Q: What does optB88-vdW give for AsAuBa2 (Fm-3m, cubic)?
A: The formation energy from the elements is -1.1 eV atom⁻¹.

Task: estimate the DFT (LDA) result for AgCu (P63/mmc, hexagonal).
Answer: formation energy from the elements 0.4 eV atom⁻¹

Task: estimate the r²SCAN+SOC result for Rh5Mg (Cmmm).
Answer: formation energy from the elements -0.1 eV atom⁻¹

Task: estimate the DFT-HSE06 result for SbScO3 (R3m).
Answer: formation energy from the elements -2.5 eV atom⁻¹

Q: What does PET-OMat-S (machine-learned potential) give for Ag2GeSe2Te (Cmc21, orthorhombic)?
A: The formation energy from the elements is -0.2 eV atom⁻¹.

Q: What does PET-OMAD-S+D3(BJ) (machine-learned potential) give for Al2BrClTe2 (Cm, monoclinic)?
A: The formation energy from the elements is -0.8 eV atom⁻¹.

Task: estimate the MACE-MPA-0+D3(BJ) (machine-learned potential) result for AgBiOSe (P4/nmm, tetragonal).
Answer: formation energy from the elements -0.8 eV atom⁻¹

Task: estimate the r²SCAN+SOC result for AlCsH6LiRb (P3m1, trigonal).
Answer: formation energy from the elements -0.4 eV atom⁻¹

Task: estimate the PET-MAD-S 1.6 (machine-learned potential) result for AlAs3Ga3N (R3m, rhombohedral).
Answer: formation energy from the elements -0.3 eV atom⁻¹

Task: estimate the DFT-PBEsol result for ordered InP0.6As0.4 (I-4m2, tetragonal).
Answer: formation energy from the elements -0.2 eV atom⁻¹

Task: estimate the DFT (LDA) result for HfO4Si (P21/m, monoclinic).
Answer: formation energy from the elements -3.3 eV atom⁻¹
Measurements on HfO4Si (hafnon (zircon structure), I41/amd) find a formation enthalpy of -2050.6 kJ/mol, or -3.5422 eV/atom (298 K, drop solution calorimetry).

Task: estimate the PET-OMat-S (machine-learned potential) result for LaLiZn2Al (Imm2).
Answer: formation energy from the elements -0.2 eV atom⁻¹

Task: estimate the DFT-r2SCAN result for ordered In0.2Ga0.8N (Imm2, orthorhombic).
Answer: formation energy from the elements -0.5 eV atom⁻¹

Q: What does DFT-PBEsol give for GeInPt6 (I-42m, tetragonal)?
A: The formation energy from the elements is -0.3 eV atom⁻¹.

Q: What does DFT-PBEsol give for NaO3Ru (P21/m, monoclinic)?
A: The formation energy from the elements is -1.2 eV atom⁻¹.

Q: What does MACE-MPA-0 (machine-learned potential) give for CrNa2Se4Ti (P2/m, monoclinic)?
A: The formation energy from the elements is -1.0 eV atom⁻¹.

Task: estimate the r²SCAN+D3(BJ) result for Sr2PdPtH8 (C2/m).
Answer: formation energy from the elements -0.5 eV atom⁻¹

Q: What does rSCAN give for CaClLiSe (R3m, rhombohedral) (remark: doubtful: it includes the strain energy of another functional's geometry)?
A: The formation energy from the elements is -1.9 eV atom⁻¹.

Task: estimate the DFT (LDA) result for C2Nb2Ta (R-3m, rhombohedral) (remark: doubtful: it includes the strain energy of another functional's geometry).
Answer: formation energy from the elements -0.7 eV atom⁻¹

Q: What does DFT-HSE06 give for CrCu2Pd (P4/mmm, tetragonal)?
A: The formation energy from the elements is -0.1 eV atom⁻¹.

Q: What does DFT-PBEsol give for Al2BIr2La (P4/mmm, tetragonal)?
A: The formation energy from the elements is -0.7 eV atom⁻¹.

Q: What does SevenNet-0 (machine-learned potential) give for AsCaGaO (P63mc, hexagonal)?
A: The formation energy from the elements is -1.6 eV atom⁻¹.

Task: estimate the DFT-HSE06 result for Al3Co2Pd (P4/mmm, tetragonal).
Answer: formation energy from the elements -0.6 eV atom⁻¹

Task: estimate the OFR2 result for Sn2Si2Ge3C (Cmm2).
Answer: formation energy from the elements 0.3 eV atom⁻¹